DFT results

LiNbO3-type FeGaO3 (R3c)
functional: r2SCAN+U+rVV10
modulus of rigidity (G): 97 GPa
Young's modulus: 255 GPa